Simulation summary

silicon dangling bond with two Si neighbors and one O neighbor, near the interface between Si(001) and SiO₂, 1.2 Å into the Si from interface 1, total charge 0, reaction: Si-H + HCl → Si-Cl + H2
functional: r2SCAN+rVV10
remark: one path at one site in one model; the reactants have a lower arrangement; not checked against measurements
E(initial) w.r.t. isolated passivated site (q = 0) + gas-phase HCl: 0.25 eV

(2×1)-reconstructed Si(001) slab with the remaining surface sites capped by H atoms, reaction GeH3SiH3(g) → GeH3* + SiH3* (dissociative adsorption) at the two atoms of one dimer (bare Si and bare Si), computational cell spanning 2.36 nm^2
functional: transition-state theory on r2SCAN+rVV10
remark: this method missed its lab check on barriers; a lower path may exist
log10(r/s⁻¹) per free site from the gas at 1 Torr and 400 °C: -0.9
log10(r/s⁻¹) per free site from the gas at 1 Torr and 600 °C: -0.2
log10(r/s⁻¹) per free site from the gas at 1 Torr and 800 °C: 0.2
log10(r/s⁻¹) per free site from the gas at 1 Torr and 1000 °C: 0.6
log10 k for the surface reaction of the adsorbed reactant (k in s⁻¹, 400 °C): 6.4
log10 k for the surface reaction of the adsorbed reactant (k in s⁻¹, 600 °C): 7.8

co-substituted antipolar Pbca-HfO₂ with Sc at a cation fraction of 6.25% and H at an anion fraction of 3.12%, zero external stress, random alloy modelled by one Hf₃₀Sc₂O₆₂H₂ SQS
functional: HSE06 on r2SCAN+rVV10 geometries
remark: not checked against measurements
total energy relative to the ferroelectric orthorhombic phase (Pca21): -11.5 meV per formula unit

wurtzite GaN (space group P63mc), As on N's site next to interstitial F, charge 0, spin 1/2, about Cs symmetry, nucleus: Ga with 4 N at 1.97 to 2.01 Å and 1 F at 2.04 Å, 3.79 Å from the atom with the most spin, mean of 2 alike
functional: DD-PBE0 on HSE06 geometries
remark: this charge is never the stable one
CQ(⁶⁹Ga): -5.86 MHz
integrated spin magnetization in the atom's Voronoi volume: -0.001 electrons

third transition state in the aqueous cleavage of the Si-O bond of Si(CH3)F2-OSiH3 (a cluster model of a low-k organosilicate) by HF2⁻, 3 further explicit waters, etchant at 1 mol/L, associative path; at this point: Si-O breaks
functional: B3LYP-D4/C-PCM
remark: the vibrations don't confirm a saddle
length of the Si–O bond to the leaving group: 2.472 angstrom

ordered Hf₀.₅Zr₀.₅O₂ (space group No. 7), defect pair of substitutional Al on the Zr site and substitutional Ti on the Hf site, polar orthorhombic phase, Hf and Zr in alternate (001) planes, charge 0, spin 1/2, about C1 symmetry, nucleus: Al with 6 O at 1.92 to 1.98 Å, part of the defect, 1.97 Å from the atom with the most spin
functional: r2SCAN on HSE06 geometries
remark: a lower, rearranged state exists; the isotropic part lacks core polarization
isotropic ²⁷Al HFCC: -22.8 MHz
²⁷Al anisotropic hyperfine constant b (A∥ = a + 2b): 0.76 MHz

CaF2 (space group Fm-3m), interstitial Pt
functional: r2SCAN with HSE06 band edges
remark: a lower state may be missing; spin-orbit coupling matters here, and is left out; less sure for a partly filled d or f shell; an unsure finite-size correction; the host's gap may be too narrow
charge-state transition level (2+/+) referenced to the VBM: 3.67 eV
charge-state transition level (2+/+) under the CBM: 5.78 eV

α-quartz SiO2(0001) with 9.7 geminal silanols per nm², ordered monolayer of the aminosilane C10H12F5NSi (O-H* + R-SiMe2(NMe2) → O-SiMe2R* + HNMe2, R = pentafluorophenyl), 3.25 molecules per nm², 2 per cell
functional: rev-vdW-DF2
remark: this kind of calculation missed its lab check; includes a rearrangement of the surface
SAM thickness (uncoated surface's top atom to molecules' top atom, H atoms excluded): 7.2 angstrom

initially clean α-Al₂O₃(1-102) surface with 0.8 O atoms per nm² each replaced by 2 Br, reaction O(surface) + 2 HBr(g) → 2 Br(surface) + H2O(g), in-plane supercell area: 1.22 nm2
functional: RPBE//r2SCAN+rVV10
remark: not checked against measurements
coverage-averaged reaction energy, 0 → this coverage: -0.65 eV

Zn on Ga's site with added H near the interface of Si3N4 on the polar faces of GaN, 3.5 Å inside GaN from interface 1, Si₃N₄/GaN on the (0001) Ga face
functional: DFT-r2SCAN
remark: one site in one model; its depth differs with its charge; not checked against measurements
Eb,H (positive if bound) w.r.t. interstitial H 4.9 Å into GaN at EF = EV(GaN): 1.61 eV
energy to release H into an interstitial site 4.9 Å into GaN, Fermi level mid-gap in GaN: 1.61 eV
Eb (positive = bound) vs. H_i at 4.9 Å depth in GaN, EF = E_CBM of GaN: 1.61 eV

ZrB₂ (space group No. 191), vacancy-mediated Zn diffusion, on the Zr sublattice, in a pair with one Zr vacancy
functional: DFT-r2SCAN
remark: not checked against measurements; activation energies built on it missed their lab check
activation energy for migration within the (001) plane: 4.42 eV
upper bound on the migration barrier for three-dimensional diffusion: 8.23 eV
highest transition-state energy among the impurity hops, referenced to the ground-state impurity–vacancy complex: 0.02 eV

the reaction SiH2I2* → SiH2I* + I* on Co/Si-terminated CoSi2(110)
functional: RPBE//rev-vdW-DF2
remark: not checked against measurements
reaction energy at infinite separation of the adsorbed species: -0.98 eV

surface reaction Rh(CH₂CHCH₂)₃(ads) → Rh(CH₂CHCH₂)₂(ads) + CH₂CHCH₂(ads) on NH-covered Rh(211) (7.9 NH per nm²), periodic surface cell of 1.78 square nanometres
functional: rev-vdW-DF2
remark: this method missed its lab check on clean surfaces' barriers
energy of the activated complex relative to the reactant in the gas phase: -1.56 eV

initially bare amorphous HfO2, then modified (added HCl: 10.0 per nm²), recoil ejection of HCl from the surface, kick along the outward normal to the group HCl as a whole, which has no covalent bonds to the surface and whose Cl lies 1.31 Å below the highest atom, 1.19 nm² cell at 0 K
functional: DFT-r2SCAN
remark: a learned potential made the glass; on a coarse k-mesh that may miss the band edges
calculated band gap Eg of the slab prior to recoil: 4.41 eV

the transition state of the gas-phase protolysis NbBr5 + (CH3)2NNH2 → Nb(CH3N(CH3)NH)Br4 + HBr, singlet path
functional: ωB97X-D3(BJ)
imaginary frequency magnitude: 856 cm⁻¹
Σq_Hirshfeld (atoms of reactant 1): -0.25 e

bare Si₀.₅Ge₀.₅(100)-p(2×2) with asymmetric dimers, one impact of a neutral 50 eV Ar atom, perpendicular impact 0.1 Å from the middle of the biggest gap between the top atoms, trajectory 0.51 Å from Ge 2.9 Å under the top and 1.52 Å from Ge 4.3 Å under the top, substrate T = 0 K
functional: r2SCAN molecular dynamics
remark: one trajectory, not a mean
distance of closest approach between the projectile and any Ge atom: 1.40 angstrom
distance of closest approach between the projectile and any Si atom: 1.82 angstrom
maximum Si recoil energy in the slab: 8.92 eV
maximum Ge recoil energy in the slab: 23.66 eV

short-circuited Mo(110)/ZrO₂(001)/Mo(110) capacitor with a polar Pca2_1 film, 8 cation planes thick, bcc Mo strained to fit the film, abrupt single-domain model, polarization counted from cubic fluorite, with 1/2 O removed and 1/2 F added for each outermost cation at its top interface, polarized away from the top interface
functional: LDA on r2SCAN+rVV10 geometries
remark: not checked against measurements
out-of-plane electric field Ez inside the film (negative if antiparallel to P): 0.1 MV/cm

bare (111)-oriented aluminum surface, N atom (bonded to 2 C and Si) of intact adsorbed SiMe2(NMe2)2, 0.91 nm⁻² coverage
functional: r2SCAN on r2SCAN+rVV10 geometries
remark: the hole is probably overscreened in this small cell; a charge-transfer final state, so the main line may lie higher
N Bader charge (core-hole state, incl. hole charge): -1.34 e
number of electrons gained by the adsorbate on core-hole formation from Bader analysis, which overestimates the charge transfer: 0.55

slab model of the orthorhombic Pca21 Hf₀.₅Zr₀.₅O₂ (001) surface (free-standing, 6 cation layers), c polar axis, Hf and Zr ordered in alternate planes, 1×2 lateral cell, 2 pairs of OH⁻ (positive face) and H⁺ (negative face), 2 Nd at Hf sites plus 1 O vacancy per 53 Å² cell, dopants in the innermost layers
functional: r2SCAN on r2SCAN+rVV10 geometries
remark: not checked against measurements; the doped film is only metastable; includes a rearrangement of a face; sensitive to the arrangement of H; its sign can depend on which middle layer the dopants took
change in E_vac(positive polar face) − E_vac(negative polar face) due to doping: -1.17 eV

Al(CH₃)ClI on the (101) face of Al/Cu-terminated θ-CuAl₂
functional: r2SCAN+rVV10//rev-vdW-DF2
remark: the same calculation in rev-vdW-DF2 missed its lab check
binding energy to the surface (negative if bound): -1.81 eV
formation energy w.r.t. Al(s) + CH₄(g) + HCl(g) + HI(g) + H₂(g): -3.24 eV

gaseous YCl3(py), name: trichloro(pyridine)yttrium
functional: ωB97M-V without VV10//ωB97X-D3(BJ)
dipole moment μ: 8.47 D

α-quartz GeO₂, defect pair of substitutional F on the O site and substitutional F on the O site, charge -1, spin 1/2, about C1 symmetry, nucleus: Ge with 3 O at 1.81 to 1.82 Å and 1 Ge at 2.67 Å, 2.67 Å from the atom with the most spin
functional: DFT-HSE06
remark: this charge is never the stable one; the isotropic part lacks core polarization
isotropic ⁷³Ge hyperfine constant: -636 MHz
anisotropic ⁷³Ge hyperfine coupling constant b (A∥ = a + 2b): -8.87 MHz

reaction SiCl₃N(C(CH₃)(NCH₃))(CH₃)* ⟶ SiCl₂N(C(CH₃)(NCH₃))(CH₃)* + Cl* on a NiSi(010) slab terminated by Ni and Si (cell axes ordered b < a < c)
functional: harmonic transition-state theory on optB88-vdW//rev-vdW-DF2
remark: the same calculation in rev-vdW-DF2 missed its lab check on barriers; the saddle is mainly another motion than the bond's breaking
log10 of the reverse reaction rate per site in s⁻¹ at unit coverages and 300 °C: -2.4
log10 of the reactive uptake coefficient per gas-surface collision at T = 300 °C: 0.0

CH3CHOH adsorbed on Mo(110) precovered with 2.9 (CH3)3CN per nm², 1.75 nm² cell
functional: rev-vdW-DF2
q_Bader(ads): -0.55 e
adsorption-induced work function change: -0.19 eV
highest adsorbate normal-mode frequency (harmonic approximation): 3504 cm⁻¹

oxygen-modified β-Si₃N₄(10-10) (formerly bare, 2 N substituted by 3 O, 6.0 per nm²), recoil ejection of SiO from the surface, outward-normal kick to the whole SiO group incl. shared ligands, 3 Si-O and 1 O-Si bonds to the surface, Si 2.42 Å below the highest atom, 1.32 nm² cell, 0 K, single trajectory at 29.02 eV recoil
functional: r2SCAN molecular dynamics
net spin moment inside the atomic spheres of the SiO at 4.86 fs: 0.00 μB
net spin moment inside the atomic spheres of the SiO at 9.9 fs: 0.00 μB
net spin moment inside the atomic spheres of the SiO at 14.97 fs: 0.08 μB
net spin moment inside the atomic spheres of the SiO at 21.01 fs: 0.15 μB
net spin moment inside the atomic spheres of the SiO at 28.79 fs: 0.27 μB
net spin moment inside the atomic spheres of the SiO at 37.04 fs: 0.38 μB

the first transition state in the aqueous cleavage of the Ge-Si bond of Ge(OH)3-SiH3 (a cluster model of SiGe) by OH⁻ with N(CH3)4⁺, 3 further explicit waters, etchant at 1 mol/L, its parts already together, associative path; at this point: Ge-O forms
functional: ωB97M-V/SMD//B3LYP-D4
bond order (Wiberg) of the Ge–Si linkage to the departing fragment: 0.90
q_IAO(central Ge): 1.31 e
IAO-derived partial atomic charge on the Si being displaced: 0.39 e
bond order (Wiberg) of the nascent Ge–O bond: 0.16

YAl₃ (space group No. 194), defect pair of an interstitial O atom and an Y vacancy defect
functional: DFT-r2SCAN
relaxation volume in a 288-site supercell: -8.8 Å^3
separation between the defect atom and its nearest Al neighbour: 1.88 angstrom
separation between the O defect and the vacancy center: 2.32 angstrom
QTAIM charge of the O defect atom: -1.85 e

amorphous indium gallium zinc oxide with an atomic ratio of In:Ga:Zn = 1:3:2, Zn atom (bonded to 4 O; 3.83 Å from the defect) at an O vacancy holding two H (charge 0; as two H on metals; the missing O was bonded to 1 Ga and 3 Zn; nearest metals Zn at 1.7 Å, Zn at 2.0 Å, Ga at 2.3 Å, Zn at 2.9 Å and Ga at 3.2 Å)
functional: LAK on r2SCAN geometries
remark: such values missed their lab check; a learned potential made the glass
⁶⁷Zn quadrupolar coupling constant C_Q: -15.5 MHz

rhombohedral LaAlO3 (space group R-3c), Hf on Al's site next to N on O's site, charge +2, C1 symmetry
functional: RPBE at r2SCAN's lattice
N–O bond length at the defect: 1.542 angstrom

amorphous indium gallium zinc oxide with an atomic ratio of In:Ga:Zn = 1:4:1, O atom (bonded to 3 Ga; 3.66 Å from the defect) at interstitial H (charge -1; as a hydroxyl; nearest metals Ga at 2.4 Å, Ga at 2.7 Å, In at 2.8 Å, In at 3.0 Å and Ga at 3.1 Å)
functional: DFT-r2SCAN
remark: such values missed their lab check; a learned potential made the glass; metals trap two of the electrons, and in HSE06 such forms are almost never as stable as charge +1
¹⁷O quadrupolar coupling constant C_Q: 4.25 MHz
EFG tensor asymmetry: 0.37

interstitial H near the interface of Al2O3 on Si(001), 0.8 Å into the amorphous Al2O3 from interface 2, the lower (001) face of Si against Al2O3, bonded to 1 O at charge +1, bonded to 1 Si at charge -1, Fermi level at the VBM of Si, against H2 molecules
functional: DFT-HSE06
remark: one site in one model; its depth differs with its charge; not checked against measurements
defect formation energy in charge state -1: 0.52 eV

amorphous Na2Si2O5, reaction Na-O + NH3 → Na-NH2 + H-O of one molecule with one Na-O bond, mean over 3 typical bonds
functional: r2SCAN on r2SCAN+rVV10 geometries
remark: barely checked against measurements; a learned potential made the glass; probably about 0.2 eV too low, to judge by coupled cluster on molecules; the search is unsure in glasses with a metal; many such bonds gave no path; at some sites the attacked bond doesn't fully break; a higher saddle may lie on the way; at some sites it includes a lasting rearrangement of the glass
transition-state energy relative to the gas-phase molecule and pristine glass: 1.96 eV